crystal  system  method  remark  result
amorphous Ga-Zn mixed oxide with a molar Ga-to-Zn ratio of 1:2  Ga atom (bonded to 4 O; 3.73 Å from the defect) at an O vacancy holding two H (charge +2; as one H on metal and a hydroxyl; the missing O was bonded to 1 Ga and 3 Zn; nearest metals Zn at 1.7 Å, Zn at 2.0 Å, Zn at 2.9 Å, Ga at 3.0 Å and Zn at 3.1 Å)  DFT-r2SCAN  such values missed their lab check; a learned potential made the glass; includes a lasting rearrangement of the glass  ⁷¹Ga quadrupole coupling C_Q (eQV_zz/h) -13.7 MHz; quadrupolar asymmetry 0.59
rhombohedral perovskite lanthanum aluminum oxide  Sr$_{La}$-F$_{O}$ associate, charge 0, atom: O with 2 Al at 1.89 Å, 3 La at 2.57 to 2.76 Å and 1 Sr at 2.61 Å, 2.6 Å from the defect  PBEsol ΔSCF on r2SCAN geometries  such values missed their lab check  O 1s core-level shift relative to the perfect crystal -0.08 eV
amorphous In-Zn mixed oxide with a molar In-to-Zn ratio of 5:1  O atom (of a hydroxyl; neighbours In at 2.18 Å (which has 6 O), In at 2.29 Å (6 O), In at 2.56 Å (6 O); H at 0.975 Å; 0.97 Å from the defect) at interstitial H (charge +1; as a hydroxyl; nearest metals Zn at 2.5 Å, In at 2.6 Å, In at 2.7 Å, In at 2.9 Å and In at 3.1 Å)  r2SCAN ΔSCF  a learned potential made the glass; without the cell's charged background, about 0.2 eV higher per unit of positive charge  core-electron binding energy shift ΔCEBE of O 1s from the O mean in the defect-free film 1.13 eV
hydroxyl-terminated α-Al$_2$O$_3$(0001) (15.3 μ-OH/nm²)  band of the O-H stretch of hydrogen-bonded OH bonded to two Al (2 modes per cell) at the reacting site before the step O-H* + RuCp2 → O-Ru(C5H5)* + CpH, supercell cross-section 1.4 nm²  r2SCAN+rVV10  not checked against measurements  I$_{IR}$ per cell (E ⊥ surface) 0.5 km/mol